crystal & functional & remark & barrier to cross the sheet from its most stable binding site [eV] \\
\hline
one Pt atom on free-standing pristine monolayer 1H-MoTe2 & r²SCAN+rVV10 & not checked against measurements & 1.42 \\
single Ti atom on free-standing monolayer 1H-MoTe$_2$ with a single Mo vacancy & HSE06+rVV10 on r²SCAN+rVV10 geometries & not checked against measurements; the top is a crossing of two electronic states; leaving the opening costs more & 5.49 \\